gaseous GeFCl2, name: dichlorofluorogermyl radical | binary-encounter-Bethe (BEB) theory on G0W0 levels//ωB97X-D3(BJ) (remark: not checked against measurements) | E(σ<sub>max</sub>) for electron-impact ionization 75 eV
gaseous MgCp(NEt2), name: (cyclopentadienyl)(diethylamido)magnesium | binary-encounter-Bethe (BEB) theory on G0W0 levels//ωB97X-D3(BJ) (remark: not checked against measurements) | E(σ<sub>max</sub>) for electron-impact ionization 70 eV